Compound & Symmetry & Functional & Result \\
\hline
Na$_2$PaSnTe$_4$ & P2/m, monoclinic & r2SCAN+rVV10 & minimum Pa–Te interatomic distance 3.05 Å; minimum Sn–Te interatomic distance 3.15 Å; minimum Na–Te interatomic distance 3.21 Å \\
YCm4N5 & I4/m & r²SCAN & V$_{zz}$ at the Y nucleus 1.83 ×10²¹ V/m²; yttrium electric field gradient (EFG) asymmetry parameter 0.00 \\
C$_8$H$_{10}$K$_2$N$_2$Zn & C2/c, monoclinic & r2SCAN+rVV10 & average QTAIM charge of K 0.85 e; average QTAIM charge of Zn 1.05 e; average QTAIM charge of C -0.43 e; average QTAIM charge of N -1.16 e; average QTAIM charge of H 0.30 e \\
LaPd$_2$Zn$_{10}$ & Fmmm, orthorhombic & r²SCAN & heat of formation -0.31 eV per atom \\
KTl$_2$CeOF$_5$ & I4mm, tetragonal & r²SCAN & valence-band hole effective mass within the ab plane 43 m₀; hole mass parallel to the c-axis 2.3 m₀ \\
Ta$_2$Pd$_3$Pt$_4$ & C2/m, monoclinic & r²SCAN & DOS at the Fermi level (SOC included) 0.53 per eV per atom \\
Y4RhGa3 & Pmm2 & r²SCAN & minimum Rh–Ga interatomic distance 2.59 Å; nearest-neighbour spacing d(Ga–Ga) 2.60 Å; minimum Y–Rh interatomic distance 2.94 Å; minimum Y–Ga interatomic distance 3.02 Å \\
CsNpTaO$_6$ & Imma, orthorhombic & r2SCAN+U & average volume per atom 17.2 Å³ per atom \\